Calculated properties

1. amorphous SiO2 film surface with an areal OH density of 4.1/nm², reaction O-[C8H11O2Si]* + HfCl4 → O-HfCl3* + [C8H11O2Si]Cl at a full inhibitor layer of trimethoxy(phenyl)silane (bound by SiPh(OMe)3 + H* → SiC8H11O2* + CH4O; 2.1 per nm²), less one molecule per cell,, 1.45 nm² slab cell, gas phase at 10 Pa: transition-state theory on ωB97M-V//r2SCAN+rVV10 (remark: not checked against measurements; one patch of a glass that a learned potential made; the reference layer relaxed to a lower form; the slab has a lower form; with estimated vibrations) log₁₀ of the net reaction rate per surface site (s⁻¹) at 150 °C, side reactions ignored -15.3, log₁₀ of the net reaction rate per surface site (s⁻¹) at 250 °C, side reactions ignored -10.0, log₁₀ of the net reaction rate per surface site (s⁻¹) at 350 °C, side reactions ignored -8.0